amorphous SiO2 surface carrying 4.1 × 10¹⁴ OH/cm², band of the bend of OH bonded to Si (the highest in wavenumber of 3 such; one mode per cell) at the reacting site before the step O-H* + SiMe3(NEt2) → O-SiMe2(NEt2)* + CH4, supercell cross-section 1.5 nm² by DFT (PBEsol) (remark: not checked against measurements; one small patch, and a learned potential made the glass) -> infrared intensity (per cell, field normal to the surface) 21 km/mol